r2SCAN+rVV10 gives a surface Co atom (bonded to 9 Co, and to Cl and Sn of the adsorbate; 0.1 Å above the adsorbate-free surface's top heavy atom) beside reacted SnCl4 (split into Sn (on Co) and 4 × Cl (on Co)) on clean Co(0001) surface (adsorption density 1.19 nm⁻²) (remark: other products may be lower) a minimum Co–Co bond length of 2.41 Å, a longest Co-Co bond distance of 2.55 Å, a bond length between surface Co and adsorbate Cl of 2.40 Å and a bond length between surface Co and adsorbate Sn of 2.78 Å.